DFT results

Sr2CaWO6 (strontium calcium tungsten oxide) (#14) by r2SCAN => mass density 5.93 g/cm³, energy relative to the most stable decomposition products -38 meV atom⁻¹, atomization energy per atom 6.13 eV atom⁻¹
NaFeS2 (sodium iron sulfide) (#115) by r²SCAN+rVV10 => mass density 2.64 g/cm³, energy relative to the most stable decomposition products 95 meV atom⁻¹, atomization energy per atom 3.88 eV atom⁻¹
Re4CN (#187) by r2SCAN => mass density 18.60 g/cm³, energy relative to the most stable decomposition products 15 meV atom⁻¹, atomization energy per atom 7.17 eV atom⁻¹, DOS at the Fermi level 0.27 per eV per atom
CoAl5 intermetallic (#140) by r2SCAN => mass density 3.51 g/cm³, energy relative to the most stable decomposition products 30 meV atom⁻¹, atomization energy per atom 4.01 eV atom⁻¹, DOS at the Fermi level 0.25 per eV per atom
Ba2CdO3 (barium cadmium oxide) (#36) by r2SCAN => mass density 6.01 g/cm³, energy relative to the most stable decomposition products 70 meV atom⁻¹, atomization energy per atom 4.48 eV atom⁻¹
LiLa2CuO6 (R-3) by r2SCAN => mass density 6.60 g/cm³, atomization energy per atom 5.38 eV atom⁻¹
Hf3TaC4 (hafnium tantalum carbide) (#166) by r2SCAN => mass density 13.11 g/cm³, energy relative to the most stable decomposition products 10 meV atom⁻¹, atomization energy per atom 8.20 eV atom⁻¹, DOS at the Fermi level 0.20 per eV per atom
Er4Mg3Si2 (erbium magnesium silicide) (#10) by r2SCAN => mass density 6.14 g/cm³, energy relative to the most stable decomposition products 95 meV atom⁻¹, DOS at the Fermi level 0.52 per eV per atom
FeGa5 intermetallic (#140) by r2SCAN => mass density 7.00 g/cm³, energy relative to the most stable decomposition products 57 meV atom⁻¹, atomization energy per atom 3.15 eV atom⁻¹, DOS at the Fermi level 0.34 per eV per atom
Nb3ReOs intermetallic (#166) by r2SCAN => mass density 13.29 g/cm³, energy relative to the most stable decomposition products 2 meV atom⁻¹, atomization energy per atom 7.31 eV atom⁻¹, DOS at the Fermi level 0.27 per eV per atom
Ti4CuAu3 intermetallic (#51) by r2SCAN => mass density 10.84 g/cm³, energy relative to the most stable decomposition products 22 meV atom⁻¹, atomization energy per atom 4.49 eV atom⁻¹, DOS at the Fermi level 0.64 per eV per atom
InMo6Se2S6 (#148) by r2SCAN => mass density 6.00 g/cm³, energy relative to the most stable decomposition products 57 meV atom⁻¹, atomization energy per atom 4.63 eV atom⁻¹, DOS at the Fermi level 0.54 per eV per atom
Ta4Sb (tantalum antimonide) (#129) by r2SCAN => mass density 14.01 g/cm³, energy relative to the most stable decomposition products 89 meV atom⁻¹, atomization energy per atom 6.93 eV atom⁻¹, DOS at the Fermi level 0.67 per eV per atom
Zn19Sn(CN2)20 (#1) by r2SCAN => mass density 3.40 g/cm³, energy relative to the most stable decomposition products 17 meV atom⁻¹, atomization energy per atom 4.81 eV atom⁻¹
LaNi4Ru intermetallic (#65) by r2SCAN => mass density 8.79 g/cm³, energy relative to the most stable decomposition products 52 meV atom⁻¹, atomization energy per atom 4.96 eV atom⁻¹, DOS at the Fermi level 0.71 per eV per atom
tantalum(IV) telluride (TaTe2) (#147), non-spin-polarized by r²SCAN+rVV10 => mass density 8.83 g/cm³, DOS at the Fermi level 0.422 per eV per atom; vs experiment: TaTe2 (phase not stated): density 9.4 g/cm³ (monoclinic)
Cu(O2)2 (Pnnm) by r²SCAN+U+rVV10 => mass density 4.37 g/cm³, energy relative to the most stable decomposition products 183 meV atom⁻¹
NiCo4Te10 (nickel cobalt telluride) (#12) by r2SCAN => mass density 7.44 g/cm³, energy relative to the most stable decomposition products 10 meV atom⁻¹, atomization energy per atom 3.26 eV atom⁻¹, DOS at the Fermi level 0.39 per eV per atom
TaVB2 (tantalum vanadium boride) (#63) by r2SCAN => mass density 10.40 g/cm³, energy relative to the most stable decomposition products 7 meV atom⁻¹, atomization energy per atom 7.15 eV atom⁻¹, DOS at the Fermi level 0.24 per eV per atom
FePdP (P-62m) by r2SCAN => mass density 8.39 g/cm³, energy relative to the most stable decomposition products 50 meV atom⁻¹, atomization energy per atom 4.44 eV atom⁻¹, DOS at the Fermi level 0.47 per eV per atom
Gd7TaV7O29(BO3) (#8) by HSE06 => mass density 5.60 g/cm³, energy relative to the most stable decomposition products 53 meV atom⁻¹
Co3Ni intermetallic (#129) by r2SCAN => mass density 9.12 g/cm³, energy relative to the most stable decomposition products 25 meV atom⁻¹, atomization energy per atom 4.70 eV atom⁻¹, DOS at the Fermi level 0.75 per eV per atom
Ge7SbTe6 (R-3) by r²SCAN+rVV10 => mass density 5.87 g/cm³, energy relative to the most stable decomposition products 35 meV atom⁻¹, atomization energy per atom 3.32 eV atom⁻¹, DOS at the Fermi level 0.11 per eV per atom
Hf2Zn2N (hafnium zinc nitride) (#164) by r2SCAN => mass density 10.76 g/cm³, energy relative to the most stable decomposition products 107 meV atom⁻¹, atomization energy per atom 4.93 eV atom⁻¹, DOS at the Fermi level 0.23 per eV per atom